{"compound": "CrMoO6", "space_group": "P4/mmm", "system": "same cell size and shape as WMoO6", "method": "DFT (PBE)", "calculated bandgap [eV]": 0.00}